Compound, Symmetry, Functional, Remark, Formation energy [eV/atom], experiment
trigonal TlCdBiCl6, P312, hybrid DFT (HSE06), -, -1.14, -
tetragonal Tl2SeI4, I4/mmm, DFT-LDA, -, -0.59, -
tetragonal AgNiP, I4/mmm, DFT (r2SCAN), -, -0.12, -
CaAl2As2, R-3m, RPA@r2SCAN, -, -0.83, -
tetragonal Mg2CuInSe4, I-42m, DFT (r2SCAN), -, -1.00, -
tetragonal Ti4IrRh, P4/mmm, r2SCAN+D3(BJ)-ATM+SOC, -, -0.73, -
Na2TlInI4, P2/m, MACE-MPA-0 (machine-learned potential), -, -1.04, -
triclinic Al2Ti4O11, P-1, r2SCAN+D3(BJ), -, -3.15, -
Ti3MoRu2, Cmmm, PET-OMAD-S (machine-learned potential), -, -0.52, -
orthorhombic Hf2PtNi, Amm2, r2SCAN+rVV10, -, -0.83, -
rhombohedral magnesium metasilicate, R32, MS0, -, -2.79, "MgSiO3 (I): formation enthalpy = -1548.9 kJ/mol (298.15 K, HF solution calorimetry)"
monoclinic Cu4Al, C2/m, DFT (r2SCAN), -, -0.16, -
tetragonal SrPbSSe, P4/mmm, hybrid DFT (HSE06), -, -1.42, -
trigonal Nb3TiC2Sn2, P3m1, hybrid DFT (HSE06), doubtful: it includes the strain energy of another functional's geometry, -0.62, -
tetragonal Co2AgAl3, P4/mmm, PET-OMat-S (machine-learned potential), -, -0.42, -
TiMoS3Te, P3m1, mBEEF, doubtful: it includes the strain energy of another functional's geometry, -0.88, -